Computed values

Crystal & Case & Theory & Remark & Result \\
\hline
a 5-atom Rh cluster on monolayer h-BN & lowest form found, unreacted with the surface & rev-vdW-DF2 & the same calculation in r2SCAN+rVV10 missed its lab check & energy gain per atom on clustering of isolated adatoms (positive if clustering is favorable) 2.09 eV; E$_{detach}$ (one atom to an isolated adatom) 2.99 eV; energy per metal atom referenced to the bulk phase of the metal 2.66 eV; cohesive energy per atom of the adsorbed cluster, including its bonding to the surface, vs. free atoms (positive = bound) 3.45 eV; fragmentation energy into adsorbed clusters of 3 and 2 atoms 4.44 eV \\
cluster of 2 In atoms on the bare GaN(10$\bar{1}$0) surface & lowest form found, unreacted with the surface & GGA-PBEsol & the same calculation in r2SCAN+rVV10 missed its lab check & energy gain per atom on clustering of isolated adatoms (positive if clustering is favorable) 0.20 eV; E$_{detach}$ (one atom to an isolated adatom) 0.40 eV; cohesive energy per atom of the adsorbed cluster, including its bonding to the surface, vs. free atoms (positive = bound) 2.34 eV \\
cluster of 4 Al atoms on the bare GaAs(110) surface & lowest form found, unreacted with the surface & rev-vdW-DF2 & the same calculation in r2SCAN+rVV10 missed its lab check; the flat form isn't level & energy gain per atom on clustering of isolated adatoms (positive if clustering is favorable) 0.57 eV; energy per metal atom referenced to the bulk phase of the metal 0.61 eV; cohesive energy per atom of the adsorbed cluster, including its bonding to the surface, vs. free atoms (positive = bound) 2.74 eV; fragmentation energy into adsorbed clusters of 2 and 2 atoms 1.19 eV \\
Cu4 cluster adsorbed on the clean ($\bar{1}$11) surface of monoclinic HfO$_2$ & lowest form found, unreacted with the surface & rev-vdW-DF2 & the same calculation in r2SCAN+rVV10 missed its lab check & energy gain per atom on clustering of isolated adatoms (positive if clustering is favorable) 1.07 eV; E$_{detach}$ (one atom to an isolated adatom) 1.69 eV; energy per metal atom referenced to the bulk phase of the metal 1.27 eV; cohesive energy per atom of the adsorbed cluster, including its bonding to the surface, vs. free atoms (positive = bound) 2.33 eV; fragmentation energy into adsorbed clusters of 2 and 2 atoms 0.69 eV \\
a 3-atom Mo cluster on Si0.5Ge0.5(100)-(2×1), with one H on each dimer atom & lowest form found, including any reaction with the surface & r2SCAN+rVV10 & this method missed its lab check; an atom lies within the surface; includes the cost of raising sunken adatoms to the surface; it reacts with the surface, and a lower structure may well be missing & energy gain per atom on clustering of isolated adatoms (positive if clustering is favorable) 1.51 eV \\
4-atom Ru nanocluster on the hydroxylated α-Al$_2$O$_3$(0001) surface carrying 15.3 bridging OH per nm² & lowest form found, unreacted with the surface & rev-vdW-DF2 & the same calculation in r2SCAN+rVV10 missed its lab check; rests on an intact structure that is metastable against reacting with the surface & energy gain per atom on clustering of isolated adatoms (positive if clustering is favorable) 2.88 eV; E$_{detach}$ (one atom to an isolated adatom) 4.59 eV \\
cluster of 5 Mo atoms on the bare MgO(100) surface & lowest form found, unreacted with the surface & GGA-PBEsol & the same calculation in r2SCAN+rVV10 missed its lab check; the program warned about an electronic state & energy gain per atom on clustering of isolated adatoms (positive if clustering is favorable) 3.55 eV; E$_{detach}$ (one atom to an isolated adatom) 4.37 eV; energy per metal atom referenced to the bulk phase of the metal 2.98 eV; cohesive energy per atom of the adsorbed cluster, including its bonding to the surface, vs. free atoms (positive = bound) 4.14 eV; fragmentation energy into adsorbed clusters of 3 and 2 atoms 4.49 eV \\
4-atom molybdenum cluster supported on monolayer HfS$_2$ in the 1T phase & lowest form found, unreacted with the surface & r2SCAN+rVV10 & this method missed its lab check; rests on an intact structure that is metastable against reacting with the surface & energy gain per atom on clustering of isolated adatoms (positive if clustering is favorable) 0.42 eV; E$_{detach}$ (one atom to an isolated adatom) 1.44 eV; energy per metal atom referenced to the bulk phase of the metal 2.49 eV; cohesive energy per atom of the adsorbed cluster, including its bonding to the surface, vs. free atoms (positive = bound) 3.50 eV; fragmentation energy into adsorbed clusters of 2 and 2 atoms 2.87 eV \\
In cluster (n = 5) deposited on α-cristobalite SiO$_2$(101) with 4.9 Q³ (single) silanols per nm² & lowest form found, unreacted with the surface & rev-vdW-DF2 & the same calculation in r2SCAN+rVV10 missed its lab check & energy gain per atom on clustering of isolated adatoms (positive if clustering is favorable) 0.91 eV; cohesive energy per atom of the adsorbed cluster, including its bonding to the surface, vs. free atoms (positive = bound) 1.52 eV; fragmentation energy into adsorbed clusters of 3 and 2 atoms 2.05 eV \\
a 5-atom Cu cluster on Si(100)-(2×1), with one Cl on each dimer atom & lowest form found, unreacted with the surface & rev-vdW-DF2 & the same calculation in r2SCAN+rVV10 missed its lab check; an atom lies within the surface; rests on an intact structure that is metastable against reacting with the surface & energy gain per atom on clustering of isolated adatoms (positive if clustering is favorable) 0.68 eV; E$_{detach}$ (one atom to an isolated adatom) 0.87 eV; energy per metal atom referenced to the bulk phase of the metal 1.16 eV; cohesive energy per atom of the adsorbed cluster, including its bonding to the surface, vs. free atoms (positive = bound) 2.43 eV; fragmentation energy into adsorbed clusters of 3 and 2 atoms 0.96 eV \\
a 6-atom Cu cluster on TiN(111), with a full layer of O in the places of the next N & lowest form found, unreacted with the surface & r2SCAN+rVV10 & this method missed its lab check; an idealized termination & energy gain per atom on clustering of isolated adatoms (positive if clustering is favorable) 0.78 eV; E$_{detach}$ (one atom to an isolated adatom) 1.42 eV; energy per metal atom referenced to the bulk phase of the metal 1.36 eV; cohesive energy per atom of the adsorbed cluster, including its bonding to the surface, vs. free atoms (positive = bound) 2.78 eV; fragmentation energy into adsorbed clusters of 4 and 2 atoms 2.13 eV; fragmentation energy into adsorbed clusters of 3 and 3 atoms 1.70 eV \\
cluster of 3 Cu atoms on the bare ZrN(100) surface & lowest form found, unreacted with the surface & RPBE & the same calculation in r2SCAN+rVV10 missed its lab check & energy gain per atom on clustering of isolated adatoms (positive if clustering is favorable) 0.27 eV; E$_{detach}$ (one atom to an isolated adatom) 0.62 eV; energy per metal atom referenced to the bulk phase of the metal 0.96 eV; cohesive energy per atom of the adsorbed cluster, including its bonding to the surface, vs. free atoms (positive = bound) 2.08 eV \\